Simulation summary

When TaNbO<sub>5</sub> (space group Pmn2<sub>1</sub>, #31) (uniaxially strained by +3% along [001]) is calculated with r2SCAN, the uniaxial stress, positive in tension is 6.579 GPa. We ran revPBE on W<sub>3</sub>Re (space group Pm-3n, #223) and found that its volume is 16.2 Å³ per atom.